With r2SCAN meta-GGA, we obtain for a Ga atom (bonded to 5 O; 3.65 Å from the defect) at an O vacancy holding two H (charge 0; as two H on metals; the missing O was bonded to 1 In, 2 Ga and 1 Zn; nearest metals Ga at 2.0 Å, Ga at 2.2 Å, In at 2.3 Å, Zn at 2.8 Å and Ga at 3.4 Å) in a-In–Ga–Zn–O with cation ratio In:Ga:Zn = 2:3:1 (remark: not checked against measurements; a learned potential made the glass; with the core hole its sign may differ) an initial-state chemical shift of the Ga 1s binding energy from its mean in the defect-free film of -0.08 eV and an initial-state contribution to the Ga 1s binding energy shift, referenced to the same atom with no defect present of 0.24 eV.